crystal  space group  functional  ΔHf [eV per atom]
HgAg2SF2  Cmcm, orthorhombic  r2SCAN  -0.9